Computed values

[PBEsol ΔSCF on r2SCAN+rVV10 geometries] amorphous SiO2 with 4.1 OH groups/nm², C atom (in C6H20AlN3; bonded to 3 H and N; C-N 1.49 Å; one of 4 alike) of reacted Al(NMe2)3 (turned into C6H20AlN3 (with H2 from the slab, on O)), surface coverage 0.69 nm⁻² (remark: its lab check passed, but had no case like this; one small patch, and a learned potential made the glass; the surface is metastable, as it has a lower form; other products may be lower): C 1s XPS binding energy referred to the vacuum level of the surface before adsorption and calibrated to a single measured peak = 291.75 eV
[r2SCAN ΔSCF on r2SCAN+rVV10 geometries] bare, unpassivated (-111) surface of the monoclinic polymorph of HfO2, C atom (in C4H12NSi; bonded to N and 3 C) of reacted SiH2(NHtBu)2 (split into C4H12NSi (on Hf and O) and C4H10N (on Hf)), surface coverage 0.76 nm⁻² (remark: its lab check passed, but had no case like this; other products may be lower): C 1s XPS binding energy referred to the vacuum level of the surface before adsorption and calibrated to a single measured peak = 291.95 eV